Simulation summary

formula & symmetry & experimental value & functional & remark & result \\
\hline
CuCdGeO4 & P21/c & - & HSE06 & - & mean atomic volume 12.6 Å³/atom \\
Ti4Sn15IrO39F & P1 & - & r2SCANh & - & enthalpy of formation -2.10 eV atom⁻¹ \\
CaMg7Si8As16 & P1 & - & r2SCAN & - & mean atomic volume 23.8 Å³/atom \\
Ba3YBi3 & Cmce & - & r2SCAN+rVV10 & - & net magnetic moment μ 0.00 μ_B/atom \\
PbLu5Y6O18 & Pm & - & HSE06 & - & calculated band-gap energy (incl. SOC) 1.74 eV \\
NaPtGa2 & R-3m & - & r2SCAN+rVV10 & - & mean atomic volume 19.4 Å³/atom \\
Sr2CoMoO6 & I4/m & - & r2SCAN & the magnetic order is undecided & largest atomic magnetic moment 2.58 Bohr magnetons; magnetic polarization J 0.00 T \\
rock-salt CaSe & Fm-3m & smallest direct gap = 4.9 eV (NaCl structure, 2 K, at X), band gap = 3.85 eV (NaCl type, single crystal, 2 K, indirect, X conduction band to Γ valence band) & HSE06 & - & calculated smallest direct gap 4.03 eV; calculated band-gap energy (incl. SOC) 2.85 eV \\